Simulation summary

## CoPd₅Si₃ (Amm2), (011)-oriented surface
DFT-r2SCAN results
surface energy σ: 1.60 J m⁻²

## PbOs2O6 (P-31m)
DFT-HSE06 results
largest local moment: 1.31 Bohr magnetons
net magnetization: 0.00 T
energy of the lowest non-ferromagnetic order relative to the ferromagnetic state: -193 meV per magnetic atom

## CaMoNiO₆ (P2₁2₁2₁)
r2SCAN+U results
calculated band gap: 2.01 eV

## CuTiO2 (Pmm2)
r2SCAN+U results
density: 5.03 g/cm³
E_hull (compound itself excluded from the hull): 183 meV atom⁻¹
Fermi-level density of states: 0.11 per eV per atom